(10$\bar{1}$0) LaCl$_{3}$, reaction LaH3* → La vacancy + LaH3(g) at a top La atom (originally bonded to 8 Cl), 1.96 nm² cell by ωB97M-V//r²SCAN+rVV10 (remark: not checked against measurements) → etch product desorption energy 5.83 eV
bare beta-Ga$_{2}$O$_{3}$(010), reaction GaCl3(py)2* + 3 H* (on O) → Ga vacancy holding 3 H + GaCl3(py)2(g) (py = pyridine) at a top Ga atom (originally bonded to 3 O), 1.37 nm² cell by ωB97M-V//r²SCAN+rVV10 (remark: not checked against measurements; a state may be metastable; crowded by its periodic images; the surface is metastable, as it has a lower form) → etch product desorption energy 3.15 eV
(10$\bar{1}$4) NiCl$_{2}$, reaction Ni(CH3COO)* + Cl* → Ni vacancy + NiCl(CH3COO)(g) at a top Ni atom (originally bonded to 5 Cl), 1.44 nm² cell by RPBE//r²SCAN+rVV10 (remark: not checked against measurements) → etch product desorption energy 1.15 eV
chlorinated monoclinic HfO2(-111), with 9.2 Cl per nm², reaction Hf(TMEDA)* + 4 Cl* → Hf vacancy + HfCl4(TMEDA)(g) (TMEDA = tetramethylethylenediamine) at a top Hf atom (originally bonded to 4 O and 3 Cl), 1.31 nm² cell by r²SCAN+rVV10 (remark: not checked against measurements; includes the strain of a crowded layer; may include a rearrangement of the surface) → etch product desorption energy 1.52 eV
α-AlF3(01-12) with one added AlF3 unit, reaction Al(CH3)* + 2 F* → AlF2(CH3)(g) at the added Al atom (originally bonded to 5 F), 1.92 nm² cell by r²SCAN+rVV10 (remark: not checked against measurements) → etch product desorption energy 3.41 eV
fluorinated α-Al$_{2}$O$_{3}$(0001) with 15.3 F/nm², reaction Al(acnac)* + 2 F* → Al vacancy + AlF2(acnac)(g) (acnac = 4-iminopent-2-en-2-olate) at a top Al atom (originally bonded to 3 O and 3 F), 1.37 nm² cell by rev-vdW-DF2//r²SCAN+rVV10 (remark: not checked against measurements) → etch product desorption energy 1.70 eV
Ir(111) (one adatom), reaction Ir(HCOO)2* → Ir(HCOO)2(g) at the added Ir atom (originally bonded to 3 Ir), 1.59 nm² cell by RPBE//r²SCAN+rVV10 (remark: not checked against measurements) → etch product desorption energy 2.88 eV
β-ZrF4(-111), reaction ZrCl4* → Zr vacancy + ZrCl4(g) at a top Zr atom (originally bonded to 6 F), 1.80 nm² cell by rev-vdW-DF2//r²SCAN+rVV10 (remark: not checked against measurements; a state may be metastable) → etch product desorption energy 0.81 eV
β-ZrF$_{4}$ (100) surface, reaction Zr(acac)2* + 2 F* → Zr vacancy + ZrF2(acac)2(g) at a top Zr atom (originally bonded to 6 F), 1.54 nm² cell by r²SCAN+rVV10 (remark: not checked against measurements; crowded by its periodic images) → etch product desorption energy 4.51 eV
MgF2(110), reaction MgH2* → Mg vacancy + MgH2(g) at a top Mg atom (originally bonded to 5 F), 1.58 nm² cell by rev-vdW-DF2//r²SCAN+rVV10 (remark: not checked against measurements) → etch product desorption energy 3.89 eV
(100) HfF$_{4}$, reaction Hf(NH3)* + 4 F* → Hf vacancy + HfF4(NH3)(g) at a top Hf atom (originally bonded to 6 F), 1.52 nm² cell by rev-vdW-DF2//r²SCAN+rVV10 (remark: not checked against measurements) → etch product desorption energy 3.22 eV
fluorinated wurtzite ZnO(10$\bar{1}$0) with 11.9 F/nm², reaction Zn(dmae)* + F* → Zn vacancy + ZnF(dmae)(g) (dmae = 2-dimethylaminoethoxide) at a top Zn atom (originally bonded to 4 F and 1 O), 1.34 nm² cell by ωB97M-V//r²SCAN+rVV10 (remark: not checked against measurements; the surface is metastable, as it has a lower form) → etch product desorption energy 3.41 eV
fluorinated m-ZrO$_{2}$($\bar{1}$11) with 18.0 F/nm², reaction Zr(C2H5)3* + F* → Zr vacancy + ZrF(C2H5)3(g) at a top Zr atom (originally bonded to already come out onto the surface, 6.4 Å from its site, and has 6 F), in a rebuilt form of the surface, 1.33 nm² cell by rev-vdW-DF2//r²SCAN+rVV10 (remark: not checked against measurements; includes a rearrangement of the surface; the surface has many rebuilt forms, and lower ones may exist; the surface is metastable, as it has a lower form) → etch product desorption energy 1.80 eV
amorphous-state GaF$_{3}$, reaction Ga* + 3 F* → Ga vacancy + GaF3(g) at a top Ga atom (originally bonded to 5 F), 1.39 nm² cell by RPBE//r²SCAN+rVV10 (remark: not checked against measurements; one site of one small amorphous model) → etch product desorption energy 1.69 eV
(110) CuI, reaction Cu(CO)* + I* → Cu vacancy + CuI(CO)(g) at a top Cu atom (originally bonded to 3 I), 1.52 nm² cell by rev-vdW-DF2//r²SCAN+rVV10 (remark: not checked against measurements; includes a rearrangement of the surface; the vacancy's form may be peculiar to r2SCAN+rVV10) → etch product desorption energy 2.13 eV
fluorinated (111)-oriented slab of bixbyite In$_{2}$O$_{3}$ with 3.4 × 10¹⁴ fluorine atoms per cm², reaction In(Me2amd)2* + F* → In vacancy + InF(Me2amd)2(g) (Me2amd = N,N'-dimethylacetamidinate) at a top In atom (originally bonded to 3 O and 3 F), 1.78 nm² cell by ωB97M-V//r²SCAN+rVV10 (remark: not checked against measurements; a state may be metastable) → etch product desorption energy 5.42 eV